Simulation summary

We ran r2SCAN+rVV10 on a full inhibitor layer of 2,2,6,6-tetramethyl-3,5-heptanedione (enol) (bound by Hthd → C11H19O2* + ½ H2) on bare Cu(111) (1.48 nm² cell, 1.3 molecules per nm²) and found that its mean length of the O-Cu bonds to the surface is 2.15 Å, its mean Bader charge of a molecule's largest adsorbed fragment is -0.82 e and its change in the cell's dipole moment from the uninhibited surface (positive if its positive end points outward) is 1.36 e Å.